Simulation summary

According to r²SCAN, a Ga vacancy with added 2 H near the interface of amorphous SiO2 on amorphous InGaZnO4 (2.6 Å into the amorphous InGaZnO4 from interface 1) (remark: one site in one model; includes a wider rearrangement of the stack; not checked against measurements) has a binding energy (positive if bound) relative to 2 free H atoms (charge +1 before and after) of 9.99 eV, a binding energy (positive if bound) relative to 2 free H atoms (charge -1 before and after) of 9.78 eV, a binding energy (positive if bound) relative to 2 free H atoms (Fermi level at mid-gap of amorphous InGaZnO4) of 9.69 eV and a binding energy (positive if bound) relative to 2 free H atoms (Fermi level at the CBM of amorphous InGaZnO4) of 8.18 eV.